At the HSE level, tetragonal YFe<sub>2</sub>Ga<sub>2</sub>C [No. 123] (+3% biaxial strain in the (001) plane, other dimensions held) shows a lowest optical phonon at the zone centre (negative if imaginary) of 121.5 cm⁻¹.

According to PBEsol+D3(BJ), hexagonal SrSn<sub>3</sub>O<sub>4</sub> [No. 190] has a hole mass (harmonic mean over directions) of 0.813 m_e.